{"formula": "NaV6Au2O12", "sg": "P-3", "xc": "PBE+U", "a [angstrom]": 9.433, "c [angstrom]": 3.089}
{"formula": "Ru4IrNi3", "sg": "Fmm2", "case": "-2% biaxial strain in the (010) plane", "xc": "GGA-PBE", "DOS near EF (about ±0.2 eV) [states/eV per atom]": 1.341}
{"formula": "NiBr2", "sg": "P4_2/mnm", "xc": "vdW-DF-C09", "remark": "doubtful", "lowest zone-centre optic mode frequency (negative when imaginary) [cm-1]": 30.73}
{"formula": "MoN", "sg": "I4/mmm", "xc": "optB86b-vdW", "remark": "doubtful: it includes the strain energy of another functional's geometry", "energy relative to the NiAs-type phase [meV per atom]": 286.7}
{"formula": "BiPd", "sg": "P63/mmc", "case": "+2.4% uniaxial strain along [1-100]", "xc": "PW91", "DOS near EF (about ±0.2 eV) [states/eV per atom]": 0.510, "average electron speed at the Fermi level [10⁵ m/s]": 8.286, "strain energy [meV per atom]": 1.434, "σ_uniaxial (tensile > 0) [GPa]": 0.831}
{"formula": "CaHgF3", "sg": "R3c", "xc": "r²SCAN", "V/N [Å3/atom]": 16.5}
{"formula": "CuTiO2", "sg": "R-3m", "case": "+4.5% (0001) biaxial strain", "xc": "GGA-PBEsol", "DOS near EF (about ±0.2 eV) [states/eV per atom]": 0.806, "average electron speed at the Fermi level [10⁵ m/s]": 2.051, "strain energy [meV per atom]": 29.39, "average in-plane normal stress (+ tensile, − compressive) [GPa]": 8.352}
{"formula": "Zn4S2SeTe", "sg": "P3m1", "xc": "Stillinger-Weber (force field)", "lowest zone-centre optic mode frequency (negative when imaginary) [cm-1]": 53.24}
{"formula": "TiSiC2", "sg": "R3m", "case": "-1% (0001) biaxial strain", "xc": "r²SCAN", "low-frequency dielectric constant": 18.1}
{"formula": "AlInSiGeO7", "sg": "P1", "xc": "MACE-MPA-0 (machine-learned potential)", "lowest zone-centre optic mode frequency (negative when imaginary) [cm-1]": 109.4}
{"formula": "Fe3Pt2Pd3", "sg": "P-4m2", "xc": "PET-OMat-S (machine-learned potential)", "lowest zone-centre optic mode frequency (negative when imaginary) [cm-1]": 80.30}
{"formula": "Y2Ni2SiTe", "sg": "R3m", "case": "-3% biaxial strain in the (0001) plane", "xc": "LDA", "perpendicular strain ε⊥ along the (0001) normal [%]": 3.924}